Computed values

Ag2 Ge1 Mg1 Se4 in I-4, tetragonal, (100) face, film thickness 11.9 Å by HSE → calculated band gap 1.79 eV
La2 Mg1 Pt2 in P4/mbm, tetragonal by DFT-LDA → formation energy -0.94 eV/atom